Computed values

## tetragonal CuBiOTe [P4/nmm, tetragonal], -0.5% biaxial strain in the (001) plane
r2SCAN results
out-of-plane strain ε_⊥ for the (001) orientation: 0.537 %

## rhombohedral Pb₅S₄Se [R-3m, rhombohedral], -0.8% uniaxial strain along [1-100]
PBE results
energy relative to the unstrained structure: 0.350 meV/atom
applied uniaxial stress (σ > 0 for tension): -0.479 GPa